Calculated properties

Formula	Symmetry	Case	Method	Remark	Result
amorphous ternary oxide containing indium and zinc in a mole ratio of 2 to 1	-	Zn atom (bonded to 4 O; 3.96 Å from the defect) at an O vacancy (charge +2; the missing O was bonded to 1 In and 3 Zn; nearest metals Zn at 2.0 Å, Zn at 2.0 Å, Zn at 2.3 Å, In at 2.7 Å and In at 3.3 Å)	r2SCAN	not checked against measurements; a learned potential made the glass; without the cell's charged background, about 0.2 eV higher per unit of positive charge; with the core hole its sign may differ	Zn 1s binding energy shift in the initial-state approximation, relative to the Zn mean in the pristine film 0.16 eV; initial-state ΔBE(Zn 1s) vs. the same atom without the defect 0.09 eV
reactant complex of the gas-phase reaction Si(CH3)3(N(CH3)2) + Si(NH2)(OSiH3)3 → Si(CH3)3(NH2) + Si(OSiH3)3(N(CH3)2)	-	singlet; second reactant: a molecular model of an amino group on oxide; surface modeled: silicon oxynitride	ωB97X-D3(BJ)	-	Si–N distance for the longer bond formed in the reaction 4.01 Å; silicon–nitrogen Mayer bond order for the longer bond formed during the reaction 0.00
zirconium-doped Pca2_1 HfO2 (25% of cation sites) with the dopants filling neighbouring cation planes perpendicular to the polar c axis successively	-	stress-free, Hf24Zr8O64 cell, uniform polarization reversal through the tetragonal structure	r2SCAN	not checked against measurements	polarization switching barrier 72.6 meV per formula unit; ΔE between final and initial polarization states, E_final − E_initial, with dopants kept on their original sites 0.0 meV per formula unit; P_sp (half the switching charge along c) 52.1 μC/cm²
diamond cubic silicon	Fd-3m	Br_{Si} center, charge +1, no free-carrier scattering, 1e20 defects/cm³	PBEsol (partly with r2SCAN force constants) + T-matrix and Boltzmann transport	the same calculation in r2SCAN missed its lab check on dopants that give free carriers; rough, as its electronic state depends on the k-points	average phonon-defect scattering rate at 1 THz due to the mass difference only 0.12 ns⁻¹; average phonon-defect scattering rate at 1.5 THz due to the mass difference only 0.80 ns⁻¹; average phonon-defect scattering rate at 2 THz due to the mass difference only 4.0 ns⁻¹; average phonon-defect scattering rate at 3 THz due to the mass difference only 110 ns⁻¹; average phonon-defect scattering rate at 4 THz due to the mass difference only 53 ns⁻¹; average phonon-defect scattering rate at 6 THz due to the mass difference only 37 ns⁻¹